DFT results

crystal & space group & case & functional & result \\
\hline
VNb2TaO8 & Cmm2 & neutral Nb vacancy (site 2 of 2), 24-atom cell, from the pure elements & DFT-PBEsol & defect formation enthalpy ΔHf 3.20 eV \\
Ta3Nb5N8 & Pm & - & DFT-r2SCAN & density of states N(E) averaged over approximately EF ± 0.4 eV 0.163 states/eV per atom \\